{"formula": "LaMgAlS4", "sg": "Imma", "xc": "time-dependent r2SCAN", "main peak of electron energy loss by TDDFT [eV]": 18.1}
{"formula": "body-centered tetragonal zinc oxide", "xc": "TASK", "calculated excess of the least direct gap over the band gap in TASK [eV]": 0.00}
{"formula": "BaLaC4", "sg": "#12", "xc": "DFT (r2SCAN)", "density [g/cm³]": 4.59, "cohesive energy [eV/atom]": 6.25, "states at Fermi level [per eV per atom]": 0.20}
{"formula": "Ti5VC3N3", "sg": "#12", "xc": "DFT (r2SCAN)", "calculated band gap [eV]": 0.00}
{"formula": "Cu2HgSnTe2I2", "sg": "#51", "xc": "DFT (r2SCAN)", "density [g/cm³]": 6.31, "energy above competing phases [meV/atom]": 109, "cohesive energy [eV/atom]": 2.50}
{"formula": "AuSbTe", "sg": "#15", "case": "temperature: 600, bands: hse06, doping: 19", "xc": "Boltzmann transport in two models of scattering (r2SCAN's bands fitted to HSE06's, with spin-orbit coupling)", "two-signed Seebeck coefficient at 600 K [μV/K]": 0.0}
{"formula": "wurtzite gallium antimonide(11-20) surface", "sg": "#186", "xc": "DFT (r2SCAN)", "surface energy [J/m2]": 0.49}
{"formula": "Sc2AsTe", "sg": "#166", "case": "spin-orbit: if heavy", "xc": "the Boltzmann equation for a metal (r2SCAN, scaled by Ziman's formula, with PBEsol's spin-orbit correction)", "phonon-limited resistivity at 77 K by Ziman's formula in r2SCAN, with any correction for spin-orbit coupling [μΩ cm]": 3.62}
{"formula": "Ca2PdSi", "sg": "#11", "xc": "Meep, on r2SCAN", "wire-grid extinction ratio at 193 nm [dB]": 9.1, "wire-grid transmittance at 193 nm [%]": 22}
{"formula": "In2Si2O7", "sg": "Pnma", "xc": "r2SCANh", "calculated least direct gap [eV]": 4.00, "density [g/cm³]": 5.19, "energy above competing phases [meV/atom]": 83, "experimental value": "In2Si2O7 (C2/m): density = 5112 kg/m³"}
{"formula": "ZnAl3ZrN5", "sg": "R3m", "case": "temperature: 300", "xc": "hybrid DFT (HSE06)", "lattice thermal conductivity in its best direction at 300 K by the Boltzmann equation in HSE06 [W/(m K)]": 38.18, "mean lattice thermal conductivity with one isotope of each element at 300 K by the Boltzmann equation in HSE06 [W/(m K)]": 29.38, "share of the heat-carrying phonons' scattering that is by four-phonon collisions at 300 K by the Boltzmann equation in HSE06 [%]": 5.4, "free path beyond which half of the heat is carried at 300 K by the Boltzmann equation in HSE06 [nm]": 34.5, "lattice thermal conductivity along a at 300 K by the Boltzmann equation in HSE06 [W/(m K)]": 38.18, "lattice thermal conductivity along b at 300 K by the Boltzmann equation in HSE06 [W/(m K)]": 38.18}
{"formula": "MgTaNbO4", "sg": "#51", "xc": "hybrid DFT (HSE06)", "formation energy [eV/atom]": -2.60}
{"formula": "KBa3Hf2Nb2O12", "sg": "P4/mmm", "xc": "r2SCAN+rVV10", "bulk modulus [GPa]": 183}
{"formula": "BaNiO2(110) surface", "sg": "#63", "case": "without spin polarization", "xc": "r2SCAN+U", "surface energy [J/m2]": 0.76}
{"formula": "La3Sb2Te", "sg": "Immm", "xc": "r2SCAN+rVV10", "density [g/cm³]": 6.32, "energy above competing phases [meV/atom]": -4, "cohesive energy [eV/atom]": 5.12, "states at Fermi level [per eV per atom]": 0.35}
{"formula": "CaDy2Ta2WN6", "sg": "#20", "xc": "DFT (r2SCAN)", "shear modulus [GPa]": 177, "Young's modulus [GPa]": 434}